DFT results

Ga2AlB3N2As4 (space group Cm) by PET-MAD-S 1.6 (machine-learned potential) -> bulk modulus 116 GPa
PbSn₃Te₄ (space group Cmmm) by DFT (LDA) -> bulk modulus 49 GPa
MoNi₂Al₃ (space group P4/mmm) by DFT-PBEsol -> bulk modulus 179 GPa
rock-salt gallium(III) nitride by DFT-PBEsol -> bulk modulus 232 GPa; vs measured: bulk modulus 208 GPa (NaCl type, high-pressure phase, equation-of-state fit, high-pressure X-ray diffraction)